CdCl2 in R-3m, +1.5% biaxial strain in the (0001) plane, other dimensions held by LDA (remark: without LO-TO splitting) → maximum zone-center phonon frequency (no LO-TO splitting) 226 cm-1
TaNbO<sub>4</sub> in #14 by MACE-MPA-0 (machine-learned potential) (remark: without LO-TO splitting) → maximum zone-center phonon frequency (no LO-TO splitting) 638 cm-1
Sc<sub>2</sub>Hf<sub>3</sub>C<sub>4</sub>P in #160 by MACE-MPA-0 (machine-learned potential) (remark: without LO-TO splitting) → maximum zone-center phonon frequency (no LO-TO splitting) 624 cm-1
RuSi<sub>2</sub> in #225, on the lattice of CoSi2 by PET-OMat-S (machine-learned potential) (remark: without LO-TO splitting) → maximum zone-center phonon frequency (no LO-TO splitting) 396 cm-1